An N atom (bonded to 1 H at 1.03 Å, 2 Si at 1.90 to 1.91 Å and 1 Ga at 2.11 Å; 4.0 Å from the defect's centre; 1.4 Å into the amorphous Si3N4 from the interface at the Ga face (0001) of GaN) at a Ga dangling bond (backed by three N) (charge +1; 1.1 Å into the GaN from the interface at the Ga face (0001) of GaN) in a stack of Si3N4 on the polar faces of GaN was studied in HSE06 ΔSCF (remark: atoms' shifts narrowly missed their lab check; one small model of the interface; includes this model's interface dipole), where its E_B(N 1s) − ⟨E_B⟩(N 1s inside defect-free GaN) equals 2.16 eV.

Within rev-vdW-DF2, layer of B adatoms on the (211) surface of Rh (1.07 nm² cell) (remark: the surface itself rearranges; lies above a mixture of thinner and denser layers in rev-vdW-DF2) is found to have a work function for an areal density of 5.6 adsorbates per nm² of 5.23 eV, a q_Bader per adsorbate (average, 5.6 nm⁻²) of 0.26 e, a work function for an areal density of 11.2 adsorbates per nm² of 5.24 eV and a q_Bader per adsorbate (average, 11.2 nm⁻²) of 0.24 e.